DFT results

r²SCAN predicts that Ca₅MgZn₈O₂N₈ (space group #166) has a modulus of rigidity of 82 GPa and an E-modulus of 204 GPa.
GGA-PBEsol predicts that the (100) surface of PtHg₂ (space group #123) has a WF of 4.4 eV.
HSE gives La2(SeO3)3 (space group Cc) a HSE06 BTE lattice thermal conductivity κ_L in the best-conducting direction at 300 K of 1.26 W/mK.
r2SCANh gives K2CdGeSe4 (space group I-42m) a net spin moment of 0.0 μB per atom.
Boltzmann equation in PET-MAD, on a structure that the potential relaxed and DFT didn't gives CuScSe₂ (space group #156) (temperature: 300) a MLIP-BTE ⟨κ_lat⟩ at 300 K of 3.98 W/mK, a maximum directional lattice thermal conductivity κ_lat at T = 300 K (BTE with MLIP force constants) of 4.46 W/mK, a lattice contribution to the thermal conductivity at 300 K, minimized over direction (Boltzmann equation, ML interatomic potential) of 3.01 W/mK, a ratio of κ_L along the most conductive direction to that along the least conductive at 300 K (Boltzmann transport, ML interatomic potential) of 1.48, an average lattice thermal conductivity without isotope scattering at 300 K from the Boltzmann transport equation with a machine-learned interatomic potential of 4.00 W/mK and a phonon ⟨Γ/ω⟩ at 300 K (MLIP, BTE) of 2.98 %.
HSE gives Li₇I₈ (space group #5) a theoretical smallest direct gap of 3.05 eV.
r2SCAN+rVV10 gives CdIn₂SnN₄ (space group #31) a modulus of rigidity of 52 GPa and an E-modulus of 140 GPa.
Boltzmann equation in r2SCAN+U gives Zn₃MnO₄ (space group #31) (temperature: 300) (remark: without scattering by spins) an average κ_lat (r2SCAN+U, 300 K) of 27.6 W/mK, a κ_lat along the lowest-conductivity axis (T = 300 K, BTE, r²SCAN+U) of 26.77 W/mK and a κ_lat anisotropy ratio (max/min) at 300 K from BTE calculations using r2SCAN with a Hubbard U correction of 1.08.
r²SCAN predicts that Ti2Re (space group I4/mmm) has a ΔE_f of -0.3 eV atom⁻¹.
Boltzmann equation in PET-MAD, on a structure that the potential relaxed and DFT didn't predicts that ZnAl₄P₄S (space group #160) (temperature: 300, grain: 20) has a four-phonon scattering fraction for heat-carrying phonons at 300 K (BTE, MLIP) of 8.4 %, a Λ at κ_cum/κ_L = 0.5 (MLP-based phonon BTE, 300 K) of 75.9 nm, a phonon thermal conductivity along a at 300 K from the BTE with MLIP force constants of 29.66 W/mK, a lattice thermal conductivity along the b axis at 300 K from the Boltzmann transport equation with a machine-learning potential of 29.66 W/mK, a lattice thermal conductivity κ_L in the c direction at 300 K from the phonon BTE with a machine learning interatomic potential of 15.35 W/mK and an average lattice thermal conductivity at 300 K for a grain size of 20 nm (BTE, machine-learning potential) of 6.32 W/mK.
r²SCAN gives the (101̄0) surface of MgHfTaN₃ (space group #187) a surface energy σ of 2.0 J m⁻².
strained cells' stresses (r2SCAN+rVV10) gives KTlIn₂TeSe₃ (space group #5) (temperature: 600, bands: hse06, carriers: electrons, doping: 19) a longitudinal modulus C_L as entered in AMSET of 49 GPa.
r2SCAN+rVV10 gives Zn3In (space group Cmcm) a theoretical energy gap of 0.0 eV.
HSE gives CaBi₃Ge₃As₅O₂₄ (space group #143) (temperature: 300) a lattice thermal conductivity along the c axis at 300 K (BTE, HSE06) of 2.89 W/mK.
r2SCAN+rVV10 gives TaAu3 (space group I4/mmm) a net spin moment of 0.0 μB per atom.
r²SCAN predicts that Pd₄Cu₂S (space group #123) has a crystallographic density D_x of 9.69 g/cm³, a decomposition energy (negative if stable) of 84 meV per atom, a cohesive energy of the solid of 4.01 eV atom⁻¹ and a DOS at E_F of 0.48 per eV per atom.
r2SCAN+U+rVV10 gives LiMoOF4 (space group P4/n) an average volume per atom of 12 Å3/atom.
r2SCAN+rVV10 predicts that the (001) surface of Li3CoTa2O8 (space group C2/m) (no spin) has a surface energy σ of 0.6 J m⁻².
optB88-vdW predicts that Mo4Si2P7 (space group R3m) has an average volume per atom of 17 Å3/atom.
GGA-PBEsol gives the (110) surface of Ba₂Pd (space group #136) a WF of 2.5 eV.
Meep, on r2SCAN with the gap of HSE06 gives TaSbO4 (space group P21/c) an efficiency of one zone of a flat lens at a wavelength of 365 nm of 77 %.
r2SCAN+rVV10 gives Ba3ThTl2Pb6 (space group P-3m1) a decomposition energy (negative if stable) of 64 meV per atom.
Boltzmann equation in PET-OMAD, on a structure that the potential relaxed and DFT didn't predicts that Tl₂SiTe₄ (space group #14) (temperature: 300) has a phonon ⟨Γ/ω⟩ at 300 K (MLIP, BTE) of 8.26 %.
r2SCANh gives LiCa2BiTi4O12 (space group P42mc) a net spin moment of 0.0 μB per atom.